Q: What does r2SCAN+D3(BJ) give for Sb_Ti in HfTiS2Se2 [P2/m, monoclinic] (1 in every 4 substituted)?
A: The average DOS within approximately ±0.4 eV of the Fermi level is 0.203 states/eV per atom.

Task: estimate the DFT-HSE06 result for Pd13B2 [P-1, triclinic].
Answer: average DOS within approximately ±0.4 eV of the Fermi level 0.581 states/eV per atom

Q: What does DFT-r2SCAN give for a sheet of Ge4S6TeSe?
A: The average DOS within approximately ±0.4 eV of the Fermi level is 0.160 states/eV per atom.

Task: estimate the r2SCAN+SOC result for Zr2NiAl8 [P4/mmm, tetragonal].
Answer: average DOS within approximately ±0.4 eV of the Fermi level 0.357 states/eV per atom

Q: What does DFT-PBEsol give for Cd substituting for Pb (6-fold site) in Rh3Pb2S2 [R-3m] (1 in 8)?
A: The average DOS within approximately ±0.4 eV of the Fermi level is 0.414 states/eV per atom.

Task: estimate the DFT-PBEsol result for Te_P× in La6GeP2Te3 [P-1, triclinic] (36-atom simulation cell) (remark: doubtful: the average over energy may be far from the value at the Fermi level itself, and can even change the other way).
Answer: average DOS within approximately ±0.4 eV of the Fermi level 0.397 states/eV per atom

Task: estimate the GFN1-xTB (tight binding) result for Te_S in Zr2S [P-3m1, trigonal] (1 in every 9 substituted).
Answer: average DOS within approximately ±0.4 eV of the Fermi level 4.207 states/eV per atom

Task: estimate the optB86b-vdW result for RhCo2NiAl4 [R-3m].
Answer: average DOS within approximately ±0.4 eV of the Fermi level 0.499 states/eV per atom, spin polarization around the Fermi energy 5.44 % and largest atomic spin magnetic moment 0.472 Bohr magnetons

Task: estimate the TM result for GdNiO3 [R-3c, rhombohedral] (remark: doubtful).
Answer: average DOS within approximately ±0.4 eV of the Fermi level 0.190 states/eV per atom

Q: What does DFT-r2SCAN give for AgNi4Sn [F-43m, cubic]?
A: The average DOS within approximately ±0.4 eV of the Fermi level is 1.035 states/eV per atom.

Q: What does DFT-HSE06 give for Ca3Ga3Si [P-1, triclinic]?
A: The average DOS within approximately ±0.4 eV of the Fermi level is 0.397 states/eV per atom.

Task: estimate the DFT-HSE06 result for MgSc5Cu4Ni2 [Cm].
Answer: average DOS within approximately ±0.4 eV of the Fermi level 0.527 states/eV per atom and MgSc5Cu6–MgSc5Ni6 mixing energy (Immm endmembers as reference) 3.874 meV atom⁻¹